DFT results

crystal; space group; functional; remark; result
RbAcPd6O8; Pm-3; r2SCAN; -; mean atomic volume 13 Å³/atom
SrMgGa3; Cmcm; r2SCAN; -; "unscreened free-electron (Drude) plasma energy 4.13 eV; minimum Drude plasma frequency over polarization directions 2.94 eV; ħω of the lowest plasmon 12.24 eV; solar-weighted absorptance of an optically thick sample 47 %; fraction of daylight transmitted by a 10-nm-thick film 28 %; bandwidth of hyperbolic dispersion 0.00 eV"
Ru2Ge; Pnma; r2SCAN; -; "modulus of rigidity (G) 98.9 GPa; Young's modulus (Y) 263 GPa; Poisson's coefficient ν 0.33; mass density 11.1 g/cm^3; modulus of hydrostatic compression 253 GPa; elastic anisotropy index Aᵁ 0.16"
Y8CuAl2; C2/m; r2SCAN; -; DOS at the Fermi level 0.86 per eV per atom
LaY5Ag6; Cmmm; r2SCAN; -; bulk modulus B0 69 GPa
MnP2O7; P21; r²SCAN+U; -; mean atomic volume 12 Å³/atom
Ti3W; Cmcm; r2SCAN; -; DOS at the Fermi level 1.41 per eV per atom
Ti4MoPd; P4/mmm; r2SCAN; -; DOS at the Fermi level 1.14 per eV per atom
potassium hexaiodotellurate; P21/c; r²SCAN+rVV10; -; valence-band separation Ev1 − Ev2 0.00 eV
Mg5Rh2ZnIn2; P4/mbm; r2SCAN; -; "avg. Bader vol. (Mg) 7.2 Å³; avg. Bader vol. (Rh) 31.7 Å³; avg. Bader vol. (Zn) 33.0 Å³; avg. Bader vol. (In) 28.2 Å³"
Bi3TaO7; P-1; r2SCAN; -; "stiffness matrix element C24 5.7 GPa; stiffness matrix element C25 -7.5 GPa; stiffness matrix element C26 -10.2 GPa; stiffness matrix element C34 31.4 GPa; stiffness matrix element C35 5.4 GPa; stiffness matrix element C36 -11.9 GPa"
Y3Ir2; R-3c; r2SCAN; -; "DOS at the Fermi level (SOC included) 0.51 per eV per atom; binding energy per atom relative to free atoms (SOC included) 5.70 eV per atom"
K2S5; P212121; r²SCAN+rVV10 shifted to the HSE06 gap; -; "index of refraction for a-polarized light (589 nm) 2.35; refractive index n along [010] at λ = 589 nm 2.24; refractive index along the c axis at 589 nm 2.25"
Rb2HfSe3; Cmcm; r²SCAN+rVV10; -; "mean Bader charge on rubidium atoms 0.82 e; mean Bader charge on hafnium atoms 2.02 e; mean Bader charge on selenium atoms -1.22 e"
SrIr3Si2; P6/mmm; r2SCAN; -; "ε″ (interband, 0.5 eV) 41; ε″ (interband, 0.75 eV) 22; ε″ (interband, 1 eV) 26; ε″ (interband, 1.25 eV) 20; ε″ (interband, 1.5 eV) 13; ε″ (interband, 2 eV) 9.6"
InAlSeS2; Cmc21; r²SCAN+rVV10; -; "dE_g/dP 1.7 meV/GPa; theoretical V(dE_g/dV) -0.05 eV; theoretical logarithmic volume derivative of the minimum direct bandgap 0.33 eV; modulus of hydrostatic compression 31.9 GPa"
Tl3Y2NpS6; C2/m; HSE06; -; theoretical band gap Eg 2.3 eV
CsCd2Zn2As3; P4mm; r²SCAN+rVV10; -; conduction-band effective mass parallel to the ab plane 0.15 m0
Sc2Pt2GeSi3; Cm; r2SCAN; metallic, and in good metals electrons carry most of the heat; "K/G 2.13; speed of sound (longitudinal) 5.25 km s⁻¹; transverse wave speed cT 2.82 km s⁻¹; mean sound speed 3.15 km s⁻¹; Debye characteristic temperature 370 K; glass limit of κ_lat 0.94 W/m-K"
Ba(BF4)2; C2/m; r2SCAN; -; "avg. Bader vol. (Ba) 23.3 Å³; avg. Bader vol. (B) 1.0 Å³; avg. Bader vol. (F) 14.1 Å³"
Y2AuAl6Si4; R-3m; r2SCAN; -; DOS at the Fermi level 0.22 per eV per atom
YCuAuSi2; I-4m2; r2SCAN; -; mean atomic volume 17 Å³/atom
K2UI5; Pnma; r²SCAN+U; -; occupied I 5p band centre relative to the VBM -2.29 eV
NaIn2WF8; C2/m; r²SCAN+U shifted to the HSE06 gap; -; "long-wavelength index of refraction 2.65; ion-clamped dielectric constant 7.02; refractive index at 589 nm 1.12; Δn(λ → ∞) 1.940; birefringence (λ = 589 nm) 1.667; direct optical absorption onset E_onset at 1 μm⁻¹ 1.01 eV"